First-principles data

When a Zn atom (bonded to 4 O; 3.41 Å from the defect) at interstitial H (charge -1; as a hydroxyl; nearest metals Zn at 2.3 Å, Ga at 2.5 Å, Zn at 2.8 Å, Ga at 2.9 Å and Ga at 3.2 Å) in InGaZnO4 with an amorphous structure is calculated with r2SCAN meta-GGA (remark: not checked against measurements; a learned potential made the glass; it may ionize in a larger cell; metals trap two of the electrons, and in HSE06 such forms are almost never as stable as charge +1; includes a lasting rearrangement of the glass; without the cell's charged background, about 0.2 eV higher per unit of positive charge; with the core hole its sign may differ), the initial-state Zn 1s binding-energy shift (relative to its element's mean in the defect-free film) is -0.03 eV and the initial-state Zn 1s binding-energy shift (relative to the same atom without the defect) is -0.12 eV.